Simulation summary

Within PET-OMat-S (machine-learned potential), Cd6Te4SSe in Cm is found to have a B0 of 38 GPa.
A neutral S-site vacancy (site 2 of 3) in Ga2In2S5Se in C2, monoclinic (30-site supercell, all Δμ = 0 relative to the elemental phases) was studied in DFT-PBEsol, where its formation enthalpy equals 2.6 eV.